Simulation summary

At the RPBE on rescaled r²SCAN geometries level, a free-standing 0.72 nm thick (100) film of Cu in Fm-3m (4 atomic layers, with 7.8 O atoms/nm² adsorbed in an ordered layer on the top face) (remark: this method missed its lab check on elements' work functions) shows an average work function of the top and bottom surfaces of 4.57 eV.